Computed values

- gas-phase reaction HfCpCl3 + SiH3OSiOSiH3 → Hf(SiCl(OSiH3)2)CpCl2, second reactant: a molecular model of a twofold Si, which is a silylene; surface modeled: silica: ωB97M-V//ωB97X-D3(BJ) (remark: not checked against measurements) ΔrG(100 °C, 1 bar) 12.3 kJ/mol